DFT results

Crystal & System & Method & Remark & Result \\
\hline
GaN in the NaCl (B1) structure containing 12.5% zinc and 4.17% molybdenum on the metal sites & fully relaxed, single Ga$_{40}$Zn$_6$Mo$_2$N$_{48}$ SQS & LDA & not checked against measurements & lattice parameter a 4.209 angstrom \\
gas-phase dissociative ionization e⁻ + GeCl2(PMe3) → GeCl(PMe3) + Cl⁺ + 2 e⁻ & - & ωB97M-V//ωB97X-D3(BJ) & not checked against measurements & thermochemical threshold E$_{th}$(0 K) 17.00 eV \\